First-principles data

| Crystal | Case | Theory | WBI(Mn–OH) |
|---|---|---|---|
| [Mn(OH)<sub>4</sub>]²⁻ dissolved in water | tetrahedral, sextet | ωB97M-V/SMD//B3LYP-D4 with no outer waters | 0.28 |